DFT results

monoclinic hafnium dioxide, complex formed by substitutional N on the O site and substitutional Si on the Hf site, charge +3, on the O site with 3 Hf at 2.04 to 2.14 Å, atom: Hf with 6 O at 2.02 to 2.20 Å and 1 N at 2.55 Å, 2.2 Å from the defect / PBEsol ΔSCF on r2SCAN geometries (remark: such values missed their lab check, which had only other elements; the frozen core may make Hf's shifts 10 to 20% too large) / Hf 4f BE shift vs. pristine crystal: 0.71 eV
amorphous SiO2 capped with amorphous HfO2, Hf atom (bonded to 6 O at 1.94 to 2.19 Å; 0.2 Å into the amorphous HfO2 from the interface) in a stack / r2SCAN ΔSCF on HSE06 geometries (remark: atoms' shifts narrowly missed their lab check; one small model of the interface; the frozen core made Hf's shifts 21% too large in test molecules) / Hf 4f chemical shift from the average binding energy in the bulk-like region of the amorphous HfO2: -0.08 eV